Calculated properties

formula, case, theory, remark, result
methylated amorphous SiO2 with 2.8 Si-CH3/nm² and 1.4 OH/nm² (model of SiOCH), "tricarbonyl(trimethylenemethane)ruthenium adsorbed on a full inhibitor layer of (tert-butyl)(dimethylamino)dimethylsilane (bound by SiMe2(tBu)(NMe2) + H* → SiC6H15* + C2H7N; 0.7 per nm²), 10 Pa gas pressure, 1.45 nm² cell", transition-state theory on HSE06-D3(BJ)//r2SCAN+rVV10, not checked against measurements; one patch of a glass that a learned potential made; the slab may have a lower form; with estimated vibrations, "log₁₀ of the equilibrium fractional surface coverage of the undissociated molecule at 250 °C, reactions excluded -8.3"
clean tungsten (110) surface, "HfCl4 adsorbed on a full inhibitor layer of octylphosphonic acid (bound by OctPO3H2 → PC8H18O3* + ½ H2; 5.4 per nm²), 10 Pa gas pressure, 1.48 nm² cell", transition-state theory on rev-vdW-DF2//r2SCAN+rVV10, not checked against measurements; with estimated vibrations, "log₁₀ of the equilibrium fractional surface coverage of the undissociated molecule at 250 °C, reactions excluded -9.2"
bare TiC(100), "tricarbonyl(trimethylenemethane)ruthenium adsorbed on a full inhibitor layer of butanethiol (bound by BuSH → C4H9S* + H*; 2.5 per nm²), less one molecule per cell,, 1.21 nm² cell, gas at 10 Pa", transition-state theory on rev-vdW-DF2//r2SCAN+rVV10, not checked against measurements; with estimated vibrations, "log₁₀ of the equilibrium fractional surface coverage of the undissociated molecule at 250 °C, reactions excluded -2.9"
"bare NiSi(010) surface, indexed in Pnma with b as the shortest axis", "tetrakis(dimethylamido)hafnium adsorbed on a full inhibitor layer of butanethiol (bound by BuSH → C4H9S* + H*; 4.4 per nm²), 10 Pa gas pressure, 1.13 nm² cell", transition-state theory on r2SCAN+rVV10, not checked against measurements; crowded by its periodic images; the slab has a lower form; with estimated vibrations, "log₁₀ of the equilibrium fractional surface coverage of the undissociated molecule at 250 °C, reactions excluded -8.7"
Cu(100) with a c(2×2) Cl overlayer at half-monolayer coverage in fourfold hollows, "Mo(CO)6 adsorbed, 10 Pa gas pressure, 1.01 nm² cell", transition-state theory on rev-vdW-DF2//r2SCAN+rVV10, not checked against measurements, "log₁₀ of the equilibrium fractional surface coverage of the undissociated molecule at 250 °C, reactions excluded -10.3"
"TiN (100), bare", "MoCl5 adsorbed on a full inhibitor layer of butanoic acid (bound by nPrCOOH → C4H7O2* + ½ H2; 5.6 per nm²), 10 Pa gas pressure, 1.78 nm² cell", transition-state theory on r2SCAN+rVV10, "not checked against measurements; each molecule is taken to wait as the bound ion; the adsorbed precursor is ionized, so this holds only at about one per cell; with estimated vibrations", "log₁₀ of the equilibrium fractional surface coverage of the undissociated molecule at 400 °C, reactions excluded -0.4"
clean ruthenium (0001) surface, "tris(acetylacetonato)iridium adsorbed on a full inhibitor layer of (dimethylamino)trimethylsilane (bound by SiMe3(NMe2) → SiC5H14N* + ½ H2; 1.9 per nm²), less one molecule per cell,, 10 Pa gas pressure, 1.57 nm² cell", transition-state theory on r2SCAN+rVV10, not checked against measurements; with estimated vibrations, "log₁₀ of the equilibrium fractional surface coverage of the undissociated molecule at 250 °C, reactions excluded -2.9"
amorphous Al2O3 surface with an OH density of 7.2 nm⁻², "bis(acetylacetonato)dioxomolybdenum adsorbed on a full inhibitor layer of (dimethylamino)trimethylsilane (bound by SiMe3(NMe2) + H* → SiC3H9* + C2H7N; 2.7 per nm²), less one molecule per cell,, 10 Pa gas pressure, 1.11 nm² cell", transition-state theory on r2SCAN+rVV10, not checked against measurements; crowded by its periodic images; one patch of a glass that a learned potential made; the slab has a lower form; with estimated vibrations, "log₁₀ of the equilibrium fractional surface coverage of the undissociated molecule at 250 °C, reactions excluded -2.0"
amorphous HfO2 with 6.7 OH per nm², "tetrakis(ethylmethylamido)hafnium adsorbed, 1.19 nm² cell, gas at 10 Pa", transition-state theory on HSE06-D3(BJ)//r2SCAN+rVV10, not checked against measurements; crowded by its periodic images; includes a rearrangement of the surface; one patch of a glass that a learned potential made, "log₁₀ of the equilibrium fractional surface coverage of the undissociated molecule at 250 °C, reactions excluded 0.0"
Ru(0001) surface covered by disordered RuO2 with 3.8 OH/nm² (Ru native-oxide model), "HfCl4 adsorbed on a full inhibitor layer of pyridine (bound by pyridine → pyridine*; 1.9 per nm²), 10 Pa gas pressure, 1.57 nm² cell", transition-state theory on optB88-vdW//r2SCAN+rVV10, not checked against measurements; its electronic state is in doubt; one patch of a glass that a learned potential made; the reference layer relaxed to a lower form; with estimated vibrations, "log₁₀ of the equilibrium fractional surface coverage of the undissociated molecule at 250 °C, reactions excluded 0.0"
"Si(100)-(2×1), with one H on each dimer atom, carrying the product of Mo(PhEt)2 → Mo(PhEt)* + PhEt (with further changes of bonds)", "H2 adsorbed, 10 Pa gas pressure, 1.18 nm² cell", transition-state theory on ωB97M-V//r2SCAN+rVV10, not checked against measurements; the precursor's own reaction is doubtful, "log₁₀ of the equilibrium fractional surface coverage of the undissociated molecule at 250 °C, reactions excluded -7.8"
clean molybdenum (110) surface, "H2 adsorbed on a full inhibitor layer of C6H6 (bound by C6H6 → C6H5* + ½ H2; 2.6 per nm²), 10 Pa gas pressure, 1.54 nm² cell", transition-state theory on optB88-vdW//r2SCAN+rVV10, r2SCAN+rVV10 missed its lab check on layers' densities and losses, "log₁₀ of the equilibrium fractional surface coverage of the undissociated molecule at 250 °C, reactions excluded -7.9"
Si0.5Ge0.5(100)-(2×1) slab with one H adsorbed on each atom of the surface dimers, "(tert-butyl)phosphine adsorbed, 10 Pa gas pressure, 1.22 nm² cell", transition-state theory on optB88-vdW//r2SCAN+rVV10, not checked against measurements; one random arrangement of the alloy, "log₁₀ of the equilibrium fractional surface coverage of the undissociated molecule at 250 °C, reactions excluded -8.3"
clean platinum (111) surface, "(2,4-dimethylpentadienyl)(ethylcyclopentadienyl)ruthenium adsorbed, 10 Pa gas pressure, 1.07 nm² cell", transition-state theory on rev-vdW-DF2//r2SCAN+rVV10, this method missed its lab check on desorption; its electronic state is in doubt; the adsorbed molecule has a nearly broken bond, "log₁₀ of the equilibrium fractional surface coverage of the undissociated molecule at 250 °C, reactions excluded 0.0"
non-crystalline Si3N4 with 4.3 surface NH2 and 4.3 surface NH per square nanometer, "tetrakis(dimethylamido)hafnium adsorbed on a full inhibitor layer of (3-aminopropyl)triethoxysilane (bound by APTES → SiC9H22NO3* + H*; 1.7 per nm²), 10 Pa gas pressure, 1.16 nm² cell", transition-state theory on optB88-vdW//r2SCAN+rVV10, not checked against measurements; one patch of a glass that a learned potential made; the reference layer relaxed to a lower form; the slab has a lower form; with estimated vibrations, "log₁₀ of the equilibrium fractional surface coverage of the undissociated molecule at 250 °C, reactions excluded -8.9"
"amorphous Ta2O5 with 4.7 OH per nm², carrying the product of Ru(PhEt)(Et-chd) → RuC8H12* + C8H10* (and then C8H10 leaves to the gas)", "H2 adsorbed, 10 Pa gas pressure, 1.27 nm² cell", transition-state theory on r2SCAN+rVV10, not checked against measurements; includes a rearrangement of the surface; one patch of a glass that a learned potential made; the precursor's own reaction is doubtful; the slab has a lower form, "log₁₀ of the equilibrium fractional surface coverage of the undissociated molecule at 250 °C, reactions excluded -9.5"
clean iridium (111) surface, "tetrakis(dimethylamido)hafnium adsorbed, 10 Pa gas pressure, 1.02 nm² cell", transition-state theory on optB88-vdW//r2SCAN+rVV10, not checked against measurements, "log₁₀ of the equilibrium fractional surface coverage of the undissociated molecule at 250 °C, reactions excluded 0.0"
rutile SnO2(110) bearing 4.7 on-top (terminal) OH and 4.7 bridging OH per square nanometre, "tricarbonyl(trimethylenemethane)ruthenium adsorbed, 10 Pa gas pressure, 1.29 nm² cell", transition-state theory on ωB97M-V//r2SCAN+rVV10, not checked against measurements; sensitive to the slab's thickness, "log₁₀ of the equilibrium fractional surface coverage of the undissociated molecule at 250 °C, reactions excluded -8.3"
bare TiSi2 (C54) (001), "H2 adsorbed on a full inhibitor layer of trimethoxy(propyl)silane (bound by Si(nPr)(OMe)3 → SiC5H13O2* + CH3O*; 1.3 per nm²), 10 Pa gas pressure, 1.57 nm² cell", transition-state theory on r2SCAN+rVV10, this method missed its lab check on layers' densities and losses; the slab has a lower form, "log₁₀ of the equilibrium fractional surface coverage of the undissociated molecule at 250 °C, reactions excluded -7.0"
adsorbate-free (111) surface of CoSi2 whose outermost trilayer is Si-Co-Si, "tricarbonyl(trimethylenemethane)ruthenium adsorbed, 10 Pa gas pressure, 1.10 nm² cell", transition-state theory on rev-vdW-DF2//r2SCAN+rVV10, "not checked against measurements; a lower, reacted state exists; includes a rearrangement of the surface; the adsorbed molecule has a nearly broken bond", "log₁₀ of the equilibrium fractional surface coverage of the undissociated molecule at 250 °C, reactions excluded 0.0"
"native oxide of Co metal (wurtzite CoO(0001) model, 5.7 bridging OH groups per nm²)", "tetrakis(dimethylamido)hafnium adsorbed on a full inhibitor layer of (dimethylamino)trimethylsilane (bound by SiMe3(NMe2) + H* → SiC3H9* + C2H7N; 2.8 per nm²), less one molecule per cell,, 10 Pa gas pressure, 1.40 nm² cell", transition-state theory on optB88-vdW//r2SCAN+rVV10, not checked against measurements; this method nearly closes the oxide's gap; with estimated vibrations, "log₁₀ of the equilibrium fractional surface coverage of the undissociated molecule at 250 °C, reactions excluded -14.1"